Compound; Case; Theory; Zn–S(leaving group) Wiberg bond index; IAO atomic charge at the Zn centre [e]; IAO-derived partial atomic charge on the S being displaced [e]
the fourth transition state in the aqueous oxidation of the Zn-S bond of Zn(OH)(H2O)2-SH (a cluster model of ZnS) by Br2; "3 further explicit waters, etchant at 1 mol/L, multistep oxidation; at this point: Zn-S breaks"; ωB97M-V/SMD//B3LYP-D4; 0.06; 1.48; -0.63